Simulation summary

At the DFT-PBEsol level, Co substituting for Si at the Σ3 (112)[1-10] symmetric tilt grain boundary in fluorite CoSi2 (0.96 solute atoms per nm²) (remark: not checked against measurements) shows a segregation energy from the same sort of site in bulk CoSi2 (negative if bound) at the most stable site of -0.87 eV.